Simulation summary

4H-SiC(0001), with one H on each top Si atom, after adsorbing 3.1 HCl per nm², reaction HCl(g) → HCl(surface, split or whole), 0.98 nm² surface cell
functional: RPBE//r2SCAN+rVV10
remark: r2SCAN+rVV10 missed its lab check on metals; a rebuilt layer, which a real surface needn't reach; on the hexagonally stacked one of this polytype's two terraces
mean reaction energy (from zero up to this coverage): -0.11 eV
mean reaction energy (from 2.0 per nm² up to this coverage): -0.09 eV

amorphous Si$_{40}$O$_{40}$N$_{18}$C$_{10}$H$_{14}$ cell representing SiOCN with 11 at.% H, reaction Si-N + HCl → Si-Cl + H-N of one molecule with one Si-N bond, at one Si–N bond (1.69 Å) chosen for its low-lying transition state, where the attacked Si has 2 O and 2 N neighbors and the leaving N has 1 H and 2 Si, at 117° and 135° to the bond
functional: r2SCAN on r2SCAN+rVV10 geometries
remark: not checked against measurements; the glass is a bond-switching model
energy of the molecule beside the bond before it reacts (relative to the free gas and the empty glass): -0.29 eV

O on Se's site beside a vacancy of Se across the layer in free-standing monolayer 2H-MoSe2
functional: dielectric-dependent range-separated hybrid r2SCAN
remark: such values missed their lab check
transition level above valence band (+1/0): 0.22 eV
transition level below conduction band (+1/0): 2.22 eV
transition level relative to the vacuum level (+1/0): -5.77 eV
transition level above valence band (0/-1): 1.78 eV
transition level below conduction band (0/-1): 0.66 eV
transition level relative to the vacuum level (0/-1): -4.21 eV

N$_{2}$H$_{4}$ adsorbate on NH$_{2}$/NH-terminated β-Si$_{3}$N$_{4}$(0001) (6.0 NH$_{2}$ nm⁻², 6.0 NH nm⁻²), not dissociated, surface concentration 0.67E14 cm-2
functional: ωB97M-V//r2SCAN+rVV10
remark: not checked against measurements
adsorption energy (negative if bound): -0.41 eV

gaseous HCN⁺, doublet, cation of: hydrogen cyanide
functional: ωB97X-D3(BJ)
C-H distance: 1.095 Å
C-N distance: 1.207 Å
H-C-N angle: 180 degrees

the reaction Ru(EtCp)2* + H* → Ru(EtCp)* + EtCpH* on Ru(0001) precovered with 5.0 H per nm², 1.59 nm² cell, EtCpH: 1-ethylcyclopentadiene
functional: optB88-vdW//rev-vdW-DF2
remark: the same calculation in rev-vdW-DF2 missed its lab check on clean surfaces' barriers; the search may have missed a lower arrangement of the layer; the clean surface's value is doubtful; only an estimate, as no saddle converged; the clean surface's cell may differ in width; it binds differently on the clean surface
energy of the transition state less that on the clean surface, both relative to the gas: 0.47 eV

amorphous SiO2 with 4.1 OH per nm², reaction O-H* + PH3 → O-PH2* + H2, 1.45 nm² cell, gas at 10 Pa
functional: transition-state theory on optB88-vdW//r2SCAN+rVV10
remark: r2SCAN+rVV10 missed its lab check on sticking probabilities; one patch of a glass that a learned potential made; the slab has a lower form
log10 of the net rate per site in s⁻¹, ignoring competing reactions (150 °C): -26.8
log10 of the net rate per site in s⁻¹, ignoring competing reactions (250 °C): -21.5
log10 of the net rate per site in s⁻¹, ignoring competing reactions (350 °C): -18.0
log10 of the net rate per site in s⁻¹, ignoring competing reactions (450 °C): -15.4

purple gold (AuAl$_{2}$)
functional: GGA-PBEsol
lattice constant a: 6.003 Å
expt.: a = 6 Å (face-centred cubic)